With PBEsol ΔSCF on r2SCAN+rVV10 geometries, we obtain for a surface Ta atom (bonded to H and 3 N, and to C of the adsorbate; level with the adsorbate-free surface's top heavy atom; one of 2 alike) beside reacted EtSH (split into C2H5 (on Ta), S (on Ta) and H (on Ta)) on bare θ-TaN(0001), ending in Ta (coverage 1.12 per nm²) (remark: its lab check passed, but had no case like this; the surface is metastable, as it has a lower form; other products may be lower) a core-level Ta 4f7/2 binding-energy shift (relative to the substrate's own line) of -0.76 eV.